Compound; System; Method; Remark; Reaction barrier from the adsorbed state [eV]
aminated (001) surface of monoclinic HfO2 with bridging NH2 and OH densities of 3.8 and 3.8 nm⁻², respectively; reaction N-H* + Ru(tmm)(CO)3 → N-Ru(CO)3(tmm·H)* (Ru(tmm)(CO)3 = tricarbonyl(trimethylenemethane)ruthenium), lateral cell area: 1.06 nm²; HSE06-D3(BJ)//r2SCAN+rVV10; "r2SCAN+rVV10 missed its lab check on barriers; a lower, reacted state exists; the slab has a lower form"; 1.64
bare TiN(100) surface; "reaction Cu(dmap)2 → Cu(dmap)* + dmap* (Cu(dmap)2 = bis(1-dimethylamino-2-propoxo)copper) at a full inhibitor layer of aniline (bound by aniline → C6H6N* + ½ H2; 4.5 per nm²), lateral cell area: 1.78 nm²"; rev-vdW-DF2//r2SCAN+rVV10; "not checked against measurements; a surface atom is drawn up, over an unknown barrier; from a constrained structure, not a true saddle; its electronic state is in doubt"; 4.87